According to transition-state theory on optB88-vdW//r2SCAN+rVV10 (no better than guessing on published processes), the initial uptake of tricarbonyl(2,3-dimethylbutadiene)ruthenium with no inhibitor on bare Ru(0001) versus amorphous InGaZnO4 with 6.9 OH per nm² (precursor at 10 Pa) (remark: r2SCAN+rVV10 missed its lab check on sticking probabilities; first steps on ideal surfaces, not a film's selectivity; one patch of a glass that a learned potential made; the limits are for a further step that takes 1 s or no time; the slab has a lower form; this approach missed its lab check on selectivity; uptake on Ru(0001) may be too high) has a lower bound on the base-10 logarithm of the uptake rate on Ru(0001) relative to InGaZnO₄ at 150 °C of 6.7, a lower bound on the base-10 logarithm of the uptake rate on Ru(0001) relative to InGaZnO₄ at 250 °C of 6.6, a lower bound on the base-10 logarithm of the uptake rate on Ru(0001) relative to InGaZnO₄ at 350 °C of 6.6, an upper bound for the uptake rate on Ru(0001) relative to that on InGaZnO₄, as log10, at 150 °C of 11.2, an upper bound for the uptake rate on Ru(0001) relative to that on InGaZnO₄, as log10, at 250 °C of 10.1 and an upper bound for the uptake rate on Ru(0001) relative to that on InGaZnO₄, as log10, at 350 °C of 9.3.